DFT results

At the r2SCAN+U fit to orders level, MgVO3 (Cc, monoclinic) shows a width of the magnon spectrum from mapping the energies of magnetic orders onto a spin model of 94 meV, a Weiss constant from a fit to ordered spin states of 98 K and a spin-wave stiffness constant from a fit to the energies of magnetic configurations of 120 meV Å².
According to r2SCAN+U fit to orders, VOF (Pmn21) has a width of the magnon spectrum from mapping the energies of magnetic orders onto a spin model of 208 meV, a Weiss constant from a fit to ordered spin states of 474 K and a spin-wave stiffness constant from a fit to the energies of magnetic configurations of 147 meV Å². In the lab, VOF (rutile, P42/mnm) shows a Curie-Weiss temperature of -10 K.
At the r2SCAN+U fit to orders level, CsCoF4 (P4/nmm, tetragonal) shows a width of the magnon spectrum from mapping the energies of magnetic orders onto a spin model of 54 meV, a Weiss constant from a fit to ordered spin states of -438 K, a magnon velocity from energy mapping of 22.3 km/s and a MFA antiferromagnetic transition temperature T_N by energy-mapping analysis of 418 K.
According to r2SCAN+U fit to orders, BaCoO2 (P3_121, trigonal) has a width of the magnon spectrum from mapping the energies of magnetic orders onto a spin model of 48 meV, a Weiss constant from a fit to ordered spin states of -302 K and a magnon velocity from energy mapping of 16.3 km/s.
At the r2SCAN+U fit to orders level, KNiCoF6 (Pmmm, orthorhombic) shows a width of the magnon spectrum from mapping the energies of magnetic orders onto a spin model of 104 meV, a Weiss constant from a fit to ordered spin states of -550 K, a magnon velocity from energy mapping of 29.4 km/s and a MFA antiferromagnetic transition temperature T_N by energy-mapping analysis of 523 K.
According to r2SCAN+U+rVV10 fit to orders, alpha-vanadyl sulfate has a width of the magnon spectrum from mapping the energies of magnetic orders onto a spin model of 6 meV, a Weiss constant from a fit to ordered spin states of 8 K and a spin-wave stiffness constant from a fit to the energies of magnetic configurations of 14 meV Å².
At the r2SCAN+U fit to orders level, calcite-type vanadium borate shows a width of the magnon spectrum from mapping the energies of magnetic orders onto a spin model of 43 meV, a Weiss constant from a fit to ordered spin states of 79 K and a spin-wave stiffness constant from a fit to the energies of magnetic configurations of 43 meV Å².
At the r2SCAN+U fit to orders level, cubic manganese hexafluorozirconate shows a width of the magnon spectrum from mapping the energies of magnetic orders onto a spin model of 0.000 meV, a Weiss constant from a fit to ordered spin states of -5 K and a MFA antiferromagnetic transition temperature T_N by energy-mapping analysis of 3 K.
At the r2SCAN+U fit to orders level, FeP2O6 (C2/c, monoclinic) shows a width of the magnon spectrum from mapping the energies of magnetic orders onto a spin model of 4 meV, a Weiss constant from a fit to ordered spin states of 5 K, a magnon velocity from energy mapping of 0.5 km/s and a MFA antiferromagnetic transition temperature T_N by energy-mapping analysis of 17 K.
At the r2SCAN fit to orders level, MgCr2Te4 (Fd-3m, cubic) shows a width of the magnon spectrum from mapping the energies of magnetic orders onto a spin model of 94 meV and a Weiss constant from a fit to ordered spin states of 339 K.
According to r2SCAN+U fit to orders, iron carbonate (FeCO3) (C2/c, monoclinic) has a width of the magnon spectrum from mapping the energies of magnetic orders onto a spin model of 3 meV, a Weiss constant from a fit to ordered spin states of -27 K, a magnon velocity from energy mapping of 1.7 km/s and a MFA antiferromagnetic transition temperature T_N by energy-mapping analysis of 24 K. When FeCO3 (R-3c) is measured, the Curie-Weiss temperature is -14 K (susceptibility fit above TN).
According to r2SCAN+U fit to orders, Mn3Pd2F10 (Pnnm, orthorhombic) has a width of the magnon spectrum from mapping the energies of magnetic orders onto a spin model of 100 meV, a Weiss constant from a fit to ordered spin states of -229 K, a magnon velocity from energy mapping of 4.4 km/s and a MFA antiferromagnetic transition temperature T_N by energy-mapping analysis of 329 K.
At the r2SCAN fit to orders level, TlPbCr3Se6 (C2) shows a width of the magnon spectrum from mapping the energies of magnetic orders onto a spin model of 78 meV and a Weiss constant from a fit to ordered spin states of 299 K.
According to r2SCAN+U fit to orders, chromium potassium sulfate (KCr(SO4)2) (P-3, trigonal) has a width of the magnon spectrum from mapping the energies of magnetic orders onto a spin model of 2 meV, a Weiss constant from a fit to ordered spin states of 9 K and a spin-wave stiffness constant from a fit to the energies of magnetic configurations of 1 meV Å².
According to r2SCAN+U fit to orders, cubic perovskite potassium nickel trifluoride has a width of the magnon spectrum from mapping the energies of magnetic orders onto a spin model of 69 meV, a Weiss constant from a fit to ordered spin states of -290 K, a magnon velocity from energy mapping of 24.4 km/s and a MFA antiferromagnetic transition temperature T_N by energy-mapping analysis of 270 K. Experimentally, KNiF3 (Pm-3m) has a Curie-Weiss temperature of -851 K (fit above 650 K).
At the r2SCAN+U fit to orders level, LiNi2FeO4 (I4/mmm, tetragonal) shows a width of the magnon spectrum from mapping the energies of magnetic orders onto a spin model of 122 meV, a Weiss constant from a fit to ordered spin states of -562 K and a MFA antiferromagnetic transition temperature T_N by energy-mapping analysis of 678 K.
At the r2SCAN+U fit to orders level, CoFeF6 (C2/m) shows a width of the magnon spectrum from mapping the energies of magnetic orders onto a spin model of 85 meV, a Weiss constant from a fit to ordered spin states of -660 K, a magnon velocity from energy mapping of 24.9 km/s and a MFA antiferromagnetic transition temperature T_N by energy-mapping analysis of 636 K.
At the r2SCAN+U fit to orders level, rhombohedral iron(III) fluoride shows a width of the magnon spectrum from mapping the energies of magnetic orders onto a spin model of 55 meV, a Weiss constant from a fit to ordered spin states of -566 K, a magnon velocity from energy mapping of 18.3 km/s and a MFA antiferromagnetic transition temperature T_N by energy-mapping analysis of 531 K. When FeF3 (R-3c) is measured, the Curie-Weiss temperature is -610 K (rhombohedral, single crystal).
At the r2SCAN fit to orders level, CsCr5Se8 (C2/m) shows a width of the magnon spectrum from mapping the energies of magnetic orders onto a spin model of 86 meV, a Weiss constant from a fit to ordered spin states of 281 K and a spin-wave stiffness constant from a fit to the energies of magnetic configurations of 81 meV Å².
According to r2SCAN+U fit to orders, manganese(III) fluoride (MnF3) (C2/c, monoclinic) has a width of the magnon spectrum from mapping the energies of magnetic orders onto a spin model of 58 meV, a Weiss constant from a fit to ordered spin states of 216 K and a spin-wave stiffness constant from a fit to the energies of magnetic configurations of 52 meV Å². In experiments on MnF3 (C2/c), the Curie-Weiss temperature is 8 K.
At the r2SCAN+U fit to orders level, Mn2F5 (C2/m) shows a width of the magnon spectrum from mapping the energies of magnetic orders onto a spin model of 110 meV, a Weiss constant from a fit to ordered spin states of 347 K, a magnon velocity from energy mapping of 8.3 km/s and a MFA antiferromagnetic transition temperature T_N by energy-mapping analysis of 459 K. In the lab, Mn2F5 (phase not stated) shows a Curie-Weiss temperature of -45 K (magnetic susceptibility).
At the r2SCAN+rVV10 fit to orders level, low-temperature chromium triiodide shows a width of the magnon spectrum from mapping the energies of magnetic orders onto a spin model of 34 meV, a Weiss constant from a fit to ordered spin states of 120 K and a spin-wave stiffness constant from a fit to the energies of magnetic configurations of 80 meV Å². Experimentally, CrI3 (P3112) has a Curie-Weiss temperature of 70 K.
At the r2SCAN+U+rVV10 fit to orders level, KNiCrF6 (F-43m, cubic) shows a width of the magnon spectrum from mapping the energies of magnetic orders onto a spin model of 63 meV, a Weiss constant from a fit to ordered spin states of 138 K and a spin-wave stiffness constant from a fit to the energies of magnetic configurations of 69 meV Å².
At the r2SCAN+U fit to orders level, NiFe3O5F (C2, monoclinic) shows a width of the magnon spectrum from mapping the energies of magnetic orders onto a spin model of 111 meV, a Weiss constant from a fit to ordered spin states of -927 K, a magnon velocity from energy mapping of 30.7 km/s and a MFA antiferromagnetic transition temperature T_N by energy-mapping analysis of 965 K.
According to r2SCAN+U fit to orders, Mg3NiO4 (Pm-3m, cubic) has a width of the magnon spectrum from mapping the energies of magnetic orders onto a spin model of 126 meV, a Weiss constant from a fit to ordered spin states of -573 K, a magnon velocity from energy mapping of 46.4 km/s and a MFA antiferromagnetic transition temperature T_N by energy-mapping analysis of 496 K.
According to r2SCAN+rVV10 fit to orders, cobalt(II) iodide (CoI2) (I-42d, tetragonal) has a width of the magnon spectrum from mapping the energies of magnetic orders onto a spin model of 38 meV, a Weiss constant from a fit to ordered spin states of -234 K and a magnon velocity from energy mapping of 16.6 km/s. Experiment gives CoI2 (P-3m1) a Curie-Weiss temperature of 0 K.
According to r2SCAN+U fit to orders, manganese selenite (MnSeO3) (Pnma, orthorhombic) has a width of the magnon spectrum from mapping the energies of magnetic orders onto a spin model of 6 meV, a Weiss constant from a fit to ordered spin states of -55 K, a magnon velocity from energy mapping of 2.1 km/s and a MFA antiferromagnetic transition temperature T_N by energy-mapping analysis of 53 K. In the lab, it shows a Curie-Weiss temperature of -80 K (orthorhombic, distorted perovskite type).
At the r2SCAN+U fit to orders level, KMnF6 (C2/m, monoclinic) shows a width of the magnon spectrum from mapping the energies of magnetic orders onto a spin model of 22 meV, a Weiss constant from a fit to ordered spin states of 43 K and a spin-wave stiffness constant from a fit to the energies of magnetic configurations of 34 meV Å².
At the r2SCAN+U fit to orders level, LiCr2F6 (P1) shows a width of the magnon spectrum from mapping the energies of magnetic orders onto a spin model of 20 meV, a Weiss constant from a fit to ordered spin states of 64 K and a spin-wave stiffness constant from a fit to the energies of magnetic configurations of 14 meV Å².
At the r2SCAN+U fit to orders level, perovskite rubidium manganese fluoride (Pm-3m, cubic) shows a width of the magnon spectrum from mapping the energies of magnetic orders onto a spin model of 11 meV, a Weiss constant from a fit to ordered spin states of -116 K, a magnon velocity from energy mapping of 4.1 km/s and a MFA antiferromagnetic transition temperature T_N by energy-mapping analysis of 106 K. Experimentally, it has a Curie-Weiss temperature of -136 K.
According to r2SCAN+U+rVV10 fit to orders, Cr2TaO6 (Pna2_1, orthorhombic) has a width of the magnon spectrum from mapping the energies of magnetic orders onto a spin model of 264 meV, a Weiss constant from a fit to ordered spin states of 660 K and a spin-wave stiffness constant from a fit to the energies of magnetic configurations of 132 meV Å².
At the r2SCAN+U fit to orders level, Ba2CoF6 (I4/mmm, tetragonal) shows a width of the magnon spectrum from mapping the energies of magnetic orders onto a spin model of 24 meV, a Weiss constant from a fit to ordered spin states of -142 K, a magnon velocity from energy mapping of 10.5 km/s and a MFA antiferromagnetic transition temperature T_N by energy-mapping analysis of 139 K.